Calculated properties

Crystal	Case	Functional	Remark	Result
α-cristobalite SiO2(101) surface with 4.9 single silanol groups/nm²	reaction O-H* + TiCp(OMe)3 → O-Ti(C5H5)(OMe)2* + MeOH (first ligand exchange), simulation cell of area 1.63 nm²	transition-state theory on HSE06-D3(BJ)//r²SCAN+rVV10	r2SCAN+rVV10 missed its lab check on barriers	log10 of the rate constant (s⁻¹) for reaction from the adsorbed state at 100 °C 4.7; log10 of the rate constant (s⁻¹) for reaction from the adsorbed state at 200 °C 6.1; log10 of the rate constant (s⁻¹) for reaction from the adsorbed state at 300 °C 7.1; log10 of the rate constant (s⁻¹) for reaction from the adsorbed state at 400 °C 7.7
H-terminated Si(110) (one H per surface Si atom)	etch step (*Si)(*SiH)2SiH + H2O(g) + NH3(g) → (*Si)(*SiH)2Si(OH) + H2(g) + NH3(g) (H2O replacing H, with NH3 as the proton's relay), in-plane cell area of 1.25 nm²	transition-state theory on HSE06-D3(BJ)//r²SCAN+rVV10 with a ωB97M-V cluster correction	r2SCAN+rVV10 missed its lab check on barriers	log10 of the rate constant in s⁻¹ for reaction from the adsorbed state at 25 °C -9.8; log10 of the rate constant in s⁻¹ for reaction from the adsorbed state at 250 °C -1.4; log10 of the rate constant in s⁻¹ for reaction from the adsorbed state at 600 °C 2.9
bare Ge(100), with buckled dimers (p(2×2))	reaction WF5* → WF4* + F* (further dissociation; following WF6 → WF5* + F*; the grafted W is bonded to one Ge of the surface), 1.28 nm² cell	transition-state theory on HSE06-D3(BJ)//r²SCAN+rVV10	not checked against measurements	base-10 logarithm of the barrier-crossing rate constant in s⁻¹ at 100 °C 1.7; base-10 logarithm of the barrier-crossing rate constant in s⁻¹ at 200 °C 4.0; base-10 logarithm of the barrier-crossing rate constant in s⁻¹ at 300 °C 5.5; base-10 logarithm of the barrier-crossing rate constant in s⁻¹ at 400 °C 6.5